crystal	space group	system	functional	remark	electron affinity [eV]	lab value
orthorhombic WSSe	#44	ultrathin sheet, 2 layers thick	PBE+D3(BJ)	-	3.78	-
Al2PAs	Pmn21	(100) surface, 5.9 Å film	WC	-	5.14	-
zirconium nitride chloride	-	neutral point defect v<sub>Zr</sub> in a sheet, 24-atom supercell	PBEsol	doubtful	6.40	-
monoclinic Hf<sub>2</sub>ZrS<sub>2</sub>Se<sub>4</sub>	#8	ultrathin sheet, 2 layers thick	PBE+D3(BJ)	-	5.10	-
orthorhombic MgCoO<sub>2</sub> (100)	#31	6.6 Å thick layer	PBE+U	not the ground state	2.98	-
SnGeSe3S	-	sheet	PBEsol	-	5.64	-
Sb2SSeTe	R3m	sheet, 2 monolayers	r²SCAN+D4	doubtful	5.61	-
monoclinic Sc<sub>4</sub>O<sub>3</sub>Se<sub>2</sub>S (100)	#5	13.2 Å thick layer	LDA	doubtful: the cells may differ in a second way, such as a distortion that only some of them made, so their differences needn't come from the stated change	4.21	-
monoclinic HgZn<sub>5</sub>Te<sub>6</sub> (010)	#8	19.5 Å thick layer	HSE06@PBE	-	3.61	-
tetragonal lanthanum copper oxyselenide (100)	#129	4.1 Å thick layer	PBEsol	-	2.91	-
zinc-blende aluminum nitride (110)	-	9.3 Å thick layer	HSE06@PBE	-	2.65	AlN (wurtzite, P63mc): electron affinity 1.9 eV (298 K)
KSbO3	R-3	(11-20) surface, 10.8 Å film	PBEsol	-	4.01	-
CaF2	Fm-3m	(111) surface, 12.7 Å film	WC	-	1.38	-
lead telluride	-	ultrathin sheet	r2SCAN	-	3.12	-
orthorhombic SrCa<sub>2</sub>F<sub>6</sub> (110)	#71	6.5 Å thick layer	HSE06@PBE	-	1.22	-
Ge2SbInS5	P3m1	sheet, 2 layers	LDA	doubtful	4.94	-